the aqueous cleavage of the Zn-Se bond of Zn(OH)(H2O)2-SeH (a cluster model of ZnSe) by HF, 3 further explicit waters, etchant at 1 mol/L, a path on which the metal first binds the new group by r2SCAN-D4/SMD//B3LYP-D4 (remark: this method missed its lab check; the change with temperature is unreliable; the metal has fewer neighbors than in many solids, so may react far more easily than its film; the metal may hold too few waters; ωB97M-V's barriers on metals are below measured ones) => log10 k (Eyring, per bond, k in s⁻¹, 80 °C, 1 M etchant) 3.9
surface step NH3* + I* → NH2* + HI* on the Si/Ti-terminated (0001) face of Ti5Si3 by rev-vdW-DF2 (remark: not checked against measurements; the program warned about an electronic state) => energy change of the surface reaction, each species adsorbed on its own 1.78 eV
gas-phase proton-transfer reaction Al(CH3O)(CH3)Cl + CH3OH → Al(CH3O)2Cl + CH4 by transition-state theory with Eckart tunneling on PBE0-D3(BJ)//ωB97X-D3(BJ) (remark: the same calculation in ωB97M-V missed its lab check on rates; overstated, as the saddle lies below the reactants) => log10(k_∞/cm³ molecule⁻¹ s⁻¹) at 100 °C -12.1, log10(k_∞/cm³ molecule⁻¹ s⁻¹) at 200 °C -12.6, log10(k_∞/cm³ molecule⁻¹ s⁻¹) at 300 °C -12.9, log10(k_∞/cm³ molecule⁻¹ s⁻¹) at 400 °C -13.1
wurtzite GaN (P63mc), Li on Ga's site next to Mn on Ga's site, in its lowest form at each charge by r2SCAN (remark: not checked against measurements) => relaxation volume (charge state -1, electron reservoir at the VBM) 0.2 Å3, relaxation volume in charge state -1 with the Fermi level at the conduction band minimum -5.5 Å3, strain derivative of the defect formation energy, dE_f/dε, for biaxial tension in the (001) plane, q = -1, E_F at the VBM -25 meV/%, minimum ∂E_form/∂ε over orientations, uniaxial tension along [100] with lateral relaxation, charge state -1, Fermi level at E_v -38 meV/%, strain coefficient of the formation energy (tension positive) for uniaxial loading along [100] with free lateral relaxation, most positive over orientations, charge -1, Fermi level at E_V 7 meV/%
amorphous In-Zn mixed oxide with a molar In-to-Zn ratio of 1:2, Zn atom (bonded to 3 O at 1.89 to 1.91 Å), defect-free, quenched sample 4 by r2SCAN with semicore states (remark: such values missed their lab check; a learned potential made the glass) => zinc-67 quadrupolar coupling C_Q 53.4 MHz
pristine rutile GeO2(110) after substitution of 2 Cl for each of 5.6 O/nm², reaction O(surface) + 2 HCl(g) → 2 Cl(surface) + H2O(g), 1.07 nm² cell by rev-vdW-DF2//r2SCAN+rVV10 (remark: not checked against measurements; a rebuilt layer, which a real surface needn't reach; sensitive to the slab's thickness) => integral reaction energy at this coverage, averaged from zero coverage -0.64 eV, mean energy change of the reaction on going from 3.7 nm⁻² to this coverage -0.60 eV
the first intermediate in the aqueous cleavage of the Si-O bond of Si(OSiH3)2(CH3)-OSiH3 (a cluster model of a low-k organosilicate) by water (helped by F⁻), 3 further explicit waters, etchant at 1 mol/L, associative path; at this point: adduct by B3LYP-D4/C-PCM => r(Si–O_leaving) 1.668 Å
ordered Hf0.5Zr0.5O2 (Pc), H interstitial defect neighboring W on the Hf site, polar orthorhombic phase, Hf and Zr in alternate (001) planes, charge 0, spin 1/2, about C1 symmetry, nucleus: W with 1 H at 1.65 Å and 7 O at 2.05 to 2.22 Å, part of the defect and with the most spin by PBEsol on HSE06 geometries => local spin population from Voronoi analysis 0.709 electrons
short-circuited Pd(110)/wurtzite Al0.67Sc0.33N(0001)/Pd(110) capacitor, 8 cation planes thick, ordered alloy with zigzag chains of the rarer cation, fcc Pd strained to fit the film, abrupt single-domain model by r2SCAN+rVV10 (remark: not checked against measurements; the electrode is strained by up to 5.6%; an electrode reconstructed) => zero-field surface-normal polarization of the local structure at mid-thickness (layered hexagonal P6₃/mmc phase taken as P = 0) 100.2 μC/cm², electric flux density D at mid-thickness of the film 97.9 μC/cm², through-thickness strain in the middle of the film relative to bulk strained to the same in-plane lattice -0.5 %
hydroxylated (-111) surface of monoclinic HfO2 with 2.3 terminal and 2.3 bridging OH groups per nm², C atom (bonded to 3 H and B; one of 2 alike) of intact adsorbed BMe3, coverage 0.76 per nm² by r2SCAN on r2SCAN+rVV10 geometries => initial-state Bader charge of C (no core hole) -0.56 e, Q_Bader of C (final state, incl. core-hole charge) -1.30 e, core-hole-induced increase in the adsorbate's Bader electron count (overestimates CT) 0.09, full span of initial-state C 1s XPS shifts within the set of like atoms (highest − lowest) 0.24 eV
noncrystalline SiO2 with a mixed termination of Me3SiO (2.1 per nm²) and OH (2.1 per nm²), etch step (*O)3Si(OSi(CH3)3) + H2O(g) → (*O)3Si(OH) + Si(CH3)3(OH)(g) (H2O replacing OSi(CH3)3), at the Si that starts bonded to O at 1.59, O at 1.61, O at 1.65 and O at 1.65 Å, whose 1.59 Å bond breaks, 1.45 nm² cell by r2SCAN+rVV10 (remark: one patch of a glass that a learned potential made; one site of one small amorphous model) => slab HOMO energy vs. vacuum after reaction, with any gas-phase product removed -7.23 eV, lowest unoccupied eigenvalue of the reacted slab, referenced to the vacuum level, with no gas-phase products present -1.64 eV, post-reaction outward dipole of the simulation cell minus that of the pre-reaction surface (any gas-phase product excluded) -0.19 e Å
boron nitride (F-43m), O on the N site neighboring C on the B site, charge +1, spin 1/2, about C3v symmetry, nucleus: B with 4 N at 1.54 to 1.58 Å, 2.33 Å from the atom with the most spin, mean of 3 alike by r2SCAN on HSE06 geometries (remark: in a test radical the isotropic part was over 25% off the all-electron value) => ¹¹B Fermi contact term A_iso 27.3 MHz, dipolar hyperfine coupling T of ¹¹B (A∥ = a_iso + 2T) 2.49 MHz